r²SCAN gives Mn2Si (Pnma) an elongation of the Wulff shape of 1.1, a flatness of the minimum-surface-energy crystal shape of 1.01, an area fraction of the dominant facet family in the Wulff shape of 30 %, an average surface energy of the equilibrium crystal shape of 1.702 J/m2, a 5 nm particle formation energy of -0.100 eV/atom and an equilibrium crystal shape (ECS) sphericity Ψ of 0.94.

r²SCAN predicts that Fe2Ir (Cmcm, no. 63) has an elongation of the Wulff shape of 1.03, a flatness of the minimum-surface-energy crystal shape of 1.081, an area fraction of the dominant facet family in the Wulff shape of 32 %, an average surface energy of the equilibrium crystal shape of 2.49 J/m2, a 5 nm particle formation energy of 0.098 eV/atom and an equilibrium crystal shape (ECS) sphericity Ψ of 0.96.

r²SCAN+rVV10 predicts that Sc3S4 (I4/mmm) has an elongation of the Wulff shape of 1.27, a flatness of the minimum-surface-energy crystal shape of 1, an area fraction of the dominant facet family in the Wulff shape of 70 %, an average surface energy of the equilibrium crystal shape of 0.75 J/m2, a 5 nm particle formation energy of -2.063 eV/atom and an equilibrium crystal shape (ECS) sphericity Ψ of 0.82.

r²SCAN predicts that ScSi3 (Cmcm, no. 63) has an elongation of the Wulff shape of 1.07, a flatness of the minimum-surface-energy crystal shape of 1.06, an area fraction of the dominant facet family in the Wulff shape of 33 %, an average surface energy of the equilibrium crystal shape of 1.17 J/m2, a 5 nm particle formation energy of -0.168 eV/atom and an equilibrium crystal shape (ECS) sphericity Ψ of 0.95.

r²SCAN predicts that YZr2Pd9 (P4/mmm, no. 123) has an elongation of the Wulff shape of 1, a flatness of the minimum-surface-energy crystal shape of 1.09, an average surface energy of the equilibrium crystal shape of 1.832 J/m2, a 5 nm particle formation energy of -0.637 eV/atom and an equilibrium crystal shape (ECS) sphericity Ψ of 0.95.

r²SCAN gives Zr2V3Si4 (P21/c, no. 14) an elongation of the Wulff shape of 1.02, a flatness of the minimum-surface-energy crystal shape of 1.08, an area fraction of the dominant facet family in the Wulff shape of 19 %, an average surface energy of the equilibrium crystal shape of 2.294 J/m2, a 5 nm particle formation energy of -0.567 eV/atom and an equilibrium crystal shape (ECS) sphericity Ψ of 0.96.

r²SCAN predicts that PuCu4Ga (Cmmm, no. 65) has an elongation of the Wulff shape of 1.01 and an average surface energy of the equilibrium crystal shape of 1.387 J/m2.

r²SCAN+rVV10 gives PbSnTe2 (R-3m, no. 166) an elongation of the Wulff shape of 1, a flatness of the minimum-surface-energy crystal shape of 1, an area fraction of the dominant facet family in the Wulff shape of 25 %, an average surface energy of the equilibrium crystal shape of 0.373 J/m2, a 5 nm particle formation energy of -0.284 eV/atom and an equilibrium crystal shape (ECS) sphericity Ψ of 0.95.

r²SCAN+rVV10 gives Ca2Zn3Ge (Pmc21, no. 26) an elongation of the Wulff shape of 1.16, a flatness of the minimum-surface-energy crystal shape of 1.09, an area fraction of the dominant facet family in the Wulff shape of 39 %, an average surface energy of the equilibrium crystal shape of 1.012 J/m2, a 5 nm particle formation energy of -0.292 eV/atom and an equilibrium crystal shape (ECS) sphericity Ψ of 0.93.

r²SCAN+rVV10 predicts that Sc3Te2Se (C2/m, no. 12) has an elongation of the Wulff shape of 1.01, a flatness of the minimum-surface-energy crystal shape of 1, an area fraction of the dominant facet family in the Wulff shape of 61 %, an average surface energy of the equilibrium crystal shape of 0.662 J/m2 and a 5 nm particle formation energy of -1.344 eV/atom.

r²SCAN gives CuV6O15 (P1, no. 1) an elongation of the Wulff shape of 1.2, a flatness of the minimum-surface-energy crystal shape of 1.66, an area fraction of the dominant facet family in the Wulff shape of 46 %, an average surface energy of the equilibrium crystal shape of 0.476 J/m2, a 5 nm particle formation energy of -2.323 eV/atom and an equilibrium crystal shape (ECS) sphericity Ψ of 0.83.

r²SCAN+rVV10 predicts that ErHgIn2 (Cmcm, no. 63) has an elongation of the Wulff shape of 1.05, a flatness of the minimum-surface-energy crystal shape of 1.07, an area fraction of the dominant facet family in the Wulff shape of 24 %, an average surface energy of the equilibrium crystal shape of 0.96 J/m2, a 5 nm particle formation energy of -0.276 eV/atom and an equilibrium crystal shape (ECS) sphericity Ψ of 0.96.

r²SCAN+rVV10 predicts that LaVGe3 (P63/mmc, no. 194) has an elongation of the Wulff shape of 1.01, a flatness of the minimum-surface-energy crystal shape of 1, an average surface energy of the equilibrium crystal shape of 1.48 J/m2, a 5 nm particle formation energy of -0.445 eV/atom and an equilibrium crystal shape (ECS) sphericity Ψ of 0.98.

r²SCAN gives ThB12 (Fm-3m, no. 225) an elongation of the Wulff shape of 1, a flatness of the minimum-surface-energy crystal shape of 1, an average surface energy of the equilibrium crystal shape of 2.72 J/m2, a 5 nm particle formation energy of -0.083 eV/atom and an equilibrium crystal shape (ECS) sphericity Ψ of 0.99.

r²SCAN+rVV10 predicts that Zr10Ga3Sb3 (P-62m, no. 189) has an elongation of the Wulff shape of 1, a flatness of the minimum-surface-energy crystal shape of 1.09, an area fraction of the dominant facet family in the Wulff shape of 35 %, an average surface energy of the equilibrium crystal shape of 1.86 J/m2, a 5 nm particle formation energy of -0.438 eV/atom and an equilibrium crystal shape (ECS) sphericity Ψ of 0.96.

r²SCAN predicts that TaS (P-6m2, no. 187) (remark: with most of the surface rearranged) has an elongation of the Wulff shape of 1, a flatness of the minimum-surface-energy crystal shape of 1.08, an area fraction of the dominant facet family in the Wulff shape of 72 %, an average surface energy of the equilibrium crystal shape of 0.681 J/m2, a 5 nm particle formation energy of -0.716 eV/atom and an equilibrium crystal shape (ECS) sphericity Ψ of 0.93.

r²SCAN+rVV10 predicts that Eu2InGe (Pbcm, no. 57) has an elongation of the Wulff shape of 1.01, a flatness of the minimum-surface-energy crystal shape of 1.19, an area fraction of the dominant facet family in the Wulff shape of 40 %, an average surface energy of the equilibrium crystal shape of 0.889 J/m2, a 5 nm particle formation energy of -0.521 eV/atom and an equilibrium crystal shape (ECS) sphericity Ψ of 0.95.

r²SCAN predicts that ordered Hf0.8Zr0.2N (I4/m, no. 87) has an elongation of the Wulff shape of 1, a flatness of the minimum-surface-energy crystal shape of 1, an average surface energy of the equilibrium crystal shape of 1.629 J/m2, a 5 nm particle formation energy of -1.718 eV/atom and an equilibrium crystal shape (ECS) sphericity Ψ of 0.81.

r²SCAN gives ScNiGa (Pnma, no. 62) an elongation of the Wulff shape of 1.06, a flatness of the minimum-surface-energy crystal shape of 1.191, an area fraction of the dominant facet family in the Wulff shape of 32 %, an average surface energy of the equilibrium crystal shape of 1.53 J/m2, a 5 nm particle formation energy of -0.491 eV/atom and an equilibrium crystal shape (ECS) sphericity Ψ of 0.94.

r²SCAN predicts that VNi4Ge (C2/m) has an elongation of the Wulff shape of 1.06, a flatness of the minimum-surface-energy crystal shape of 1.01, an average surface energy of the equilibrium crystal shape of 2.04 J/m2, a 5 nm particle formation energy of -0.043 eV/atom and an equilibrium crystal shape (ECS) sphericity Ψ of 0.92.

r²SCAN predicts that Hf3V2Ge3 (P63/mcm, no. 193) has an elongation of the Wulff shape of 1.01, a flatness of the minimum-surface-energy crystal shape of 1, an area fraction of the dominant facet family in the Wulff shape of 45.4 %, an average surface energy of the equilibrium crystal shape of 1.97 J/m2, a 5 nm particle formation energy of -0.432 eV/atom and an equilibrium crystal shape (ECS) sphericity Ψ of 0.95.

r²SCAN gives Zr4GeC2 (Cmcm, no. 63) an elongation of the Wulff shape of 1.09, a flatness of the minimum-surface-energy crystal shape of 1.014, an area fraction of the dominant facet family in the Wulff shape of 50 %, an average surface energy of the equilibrium crystal shape of 1.87 J/m2, a 5 nm particle formation energy of -0.654 eV/atom and an equilibrium crystal shape (ECS) sphericity Ψ of 0.90.

r²SCAN+rVV10 predicts that Ba2Ni5Ge4 (C2/m) has an elongation of the Wulff shape of 1.06, a flatness of the minimum-surface-energy crystal shape of 1.61, an area fraction of the dominant facet family in the Wulff shape of 40 %, an average surface energy of the equilibrium crystal shape of 1.007 J/m2, a 5 nm particle formation energy of -0.320 eV/atom and an equilibrium crystal shape (ECS) sphericity Ψ of 0.88.

r²SCAN predicts that perovskite HoScO3 has an elongation of the Wulff shape of 1.03, a flatness of the minimum-surface-energy crystal shape of 1.05, an area fraction of the dominant facet family in the Wulff shape of 64 %, an average surface energy of the equilibrium crystal shape of 1.42 J/m2, a 5 nm particle formation energy of -3.747 eV/atom and an equilibrium crystal shape (ECS) sphericity Ψ of 0.926.

r²SCAN+rVV10 gives La2NiGa10 (I4/mmm, no. 139) an elongation of the Wulff shape of 1.05, a flatness of the minimum-surface-energy crystal shape of 1, an area fraction of the dominant facet family in the Wulff shape of 37 %, an average surface energy of the equilibrium crystal shape of 1.105 J/m2, a 5 nm particle formation energy of -0.393 eV/atom and an equilibrium crystal shape (ECS) sphericity Ψ of 0.95.

r²SCAN predicts that Ba3Cd9In2 (Immm, no. 71) has an elongation of the Wulff shape of 1.05, a flatness of the minimum-surface-energy crystal shape of 1.029, an area fraction of the dominant facet family in the Wulff shape of 35 %, an average surface energy of the equilibrium crystal shape of 0.58 J/m2, a 5 nm particle formation energy of -0.207 eV/atom and an equilibrium crystal shape (ECS) sphericity Ψ of 0.96.

r²SCAN gives Sc4InN3 (P63/mmc, no. 194) an elongation of the Wulff shape of 1.23, a flatness of the minimum-surface-energy crystal shape of 1, an area fraction of the dominant facet family in the Wulff shape of 48 %, an average surface energy of the equilibrium crystal shape of 1.63 J/m2, a 5 nm particle formation energy of -1.590 eV/atom and an equilibrium crystal shape (ECS) sphericity Ψ of 0.92.

r²SCAN predicts that FeCo5 (Cmmm, no. 65) has an elongation of the Wulff shape of 1.08, a flatness of the minimum-surface-energy crystal shape of 1.002, an area fraction of the dominant facet family in the Wulff shape of 36 %, an average surface energy of the equilibrium crystal shape of 2.61 J/m2, a 5 nm particle formation energy of 0.210 eV/atom and an equilibrium crystal shape (ECS) sphericity Ψ of 0.96.

r²SCAN predicts that ZnWO4 (P2/c, no. 13) has an elongation of the Wulff shape of 1.07, a flatness of the minimum-surface-energy crystal shape of 1.721, an area fraction of the dominant facet family in the Wulff shape of 28 %, an average surface energy of the equilibrium crystal shape of 0.69 J/m2, a 5 nm particle formation energy of -2.077 eV/atom and an equilibrium crystal shape (ECS) sphericity Ψ of 0.89.

r²SCAN predicts that Mn4C (Pm-3m, no. 221) has an elongation of the Wulff shape of 1, a flatness of the minimum-surface-energy crystal shape of 1, an area fraction of the dominant facet family in the Wulff shape of 43 %, an average surface energy of the equilibrium crystal shape of 1.965 J/m2, a 5 nm particle formation energy of 0.122 eV/atom and an equilibrium crystal shape (ECS) sphericity Ψ of 0.95.

r²SCAN+rVV10 gives Zr3TaSi2 (Fmm2, no. 42) an elongation of the Wulff shape of 1, a flatness of the minimum-surface-energy crystal shape of 1.07, an average surface energy of the equilibrium crystal shape of 2.49 J/m2, a 5 nm particle formation energy of -0.420 eV/atom and an equilibrium crystal shape (ECS) sphericity Ψ of 0.95.

r²SCAN+rVV10 predicts that CaNb2O4 (Pbcm, no. 57) has an elongation of the Wulff shape of 1.023, a flatness of the minimum-surface-energy crystal shape of 1.19, an area fraction of the dominant facet family in the Wulff shape of 27 %, an average surface energy of the equilibrium crystal shape of 1.89 J/m2, a 5 nm particle formation energy of -2.787 eV/atom and an equilibrium crystal shape (ECS) sphericity Ψ of 0.93.